Calculated properties

Crystal & Symmetry & Method & Remark & Relative energy E_rel (reference: I422 ordering) [meV per atom] \\
\hline
TlInAl2Po4 & P4/nbm & rSCAN & doubtful: it includes the strain energy of another functional's geometry & 0.242 \\
SrCaB4C4 & P4/nbm & HSE & - & -11.52 \\